Calculated properties

r2SCAN molecular dynamics gives one impact of a neutral 50 eV Ar atom on amorphous SiO₂ with 1.4 free OH groups per nm² (incident at 75° from the normal, on a line that passes 1.57 Å from O 0.6 Å below the top and 1.87 Å from O 0.4 Å below the top, slab at 0 K) (remark: not checked against measurements; one trajectory, not a mean; a learned potential made the glass) a reflected Ar kinetic energy of 39.77 eV, an Ar energy retention on reflection of 79.5 %, an exit angle of the scattered Ar from the surface normal of 72 degrees and a scattering angle θ of reflected argon (from the direction of incidence) of 33 degrees.
r2SCAN molecular dynamics predicts that one impact of a neutral 35 eV Ar atom on fluorine-terminated silicon (100) in the 2×1 reconstruction (one F at each end of every dimer) (incident along the normal, aimed at a point 0.1 Å from the highest Si atom, on a line that passes 0.59 Å from F 1.5 Å above the top and 0.10 Å from Si at the top, slab at 0 K) (remark: not checked against measurements; one trajectory, not a mean) has a reflected Ar kinetic energy of 0.81 eV, an Ar energy retention on reflection of 2.3 %, an exit angle of the scattered Ar from the surface normal of 14 degrees and a scattering angle θ of reflected argon (from the direction of incidence) of 166 degrees.
r2SCAN molecular dynamics predicts that one impact of a neutral 35 eV Ar atom on pristine molybdenum (110) surface (incident along the normal, on a line that passes 0.87 Å from Mo at the top and 0.84 Å from Mo 2.1 Å below the top, slab at 0 K) (remark: not checked against measurements; one trajectory, not a mean) has a reflected Ar kinetic energy of 10.30 eV, an Ar energy retention on reflection of 29.4 %, an exit angle of the scattered Ar from the surface normal of 20 degrees and a scattering angle θ of reflected argon (from the direction of incidence) of 160 degrees.
RPBE molecular dynamics gives one impact of a neutral 50 eV Ar atom on pristine copper (111) surface (incident along the normal, on a line that passes 0.71 Å from Cu at the top and 1.90 Å from Cu at the top, slab at 0 K) (remark: not checked against measurements; one trajectory, not a mean) a reflected Ar kinetic energy of 4.78 eV and an Ar energy retention on reflection of 9.6 %.
r2SCAN molecular dynamics predicts that one impact of a neutral 15 eV Ar atom on HfO₂(1̄11) (monoclinic, clean surface) (incident along the normal, on a line that passes 0.80 Å from O 1.2 Å below the top and 1.59 Å from Hf 1.2 Å below the top, slab at 0 K) (remark: not checked against measurements; the total energy wasn't well conserved; one trajectory, not a mean) has a reflected Ar kinetic energy of 2.90 eV and an Ar energy retention on reflection of 19.3 %.
r2SCAN molecular dynamics gives one impact of a neutral 25 eV Ar atom on pristine tungsten (110) surface (incident along the normal, on a line that passes 0.87 Å from W at the top and 0.84 Å from W 2.1 Å below the top, slab at 0 K) (remark: not checked against measurements; one trajectory, not a mean) a reflected Ar kinetic energy of 15.26 eV, an Ar energy retention on reflection of 61.0 %, an exit angle of the scattered Ar from the surface normal of 41 degrees and a scattering angle θ of reflected argon (from the direction of incidence) of 139 degrees.
r2SCAN molecular dynamics gives one impact of a neutral 5 eV Ar atom on graphite cut parallel to the (0001) plane (incident axis tilted 60° from the surface normal, two top-layer C atoms 1.42 and 1.17 Å off axis, slab T = 0 K) (remark: not checked against measurements; the total energy wasn't well conserved; the error in the total energy is over a tenth of the energy lost; one trajectory, not a mean) a reflected Ar kinetic energy of 3.84 eV and an Ar energy retention on reflection of 76.8 %.
r2SCAN molecular dynamics gives one impact of a neutral 15 eV Ar atom on rearranged amorphous Si₃N₄ with NH₂ and NH groups (incident along the normal, on a line that passes 1.12 Å from N 4.2 Å below the top and 0.41 Å from Si 5.2 Å below the top, slab at 0 K) (remark: not checked against measurements; the total energy wasn't well conserved; one trajectory, not a mean; a learned potential made the glass) a reflected Ar kinetic energy of 2.84 eV and an Ar energy retention on reflection of 18.9 %.
RPBE molecular dynamics gives one impact of a neutral 15 eV Ar atom on 1L-MoS₂ (incident along the normal, on a line that passes 1.44 Å from S at the top and 1.89 Å from S at the top, slab at 0 K) (remark: not checked against measurements; one trajectory, not a mean) a reflected Ar kinetic energy of 6.00 eV and an Ar energy retention on reflection of 40.0 %.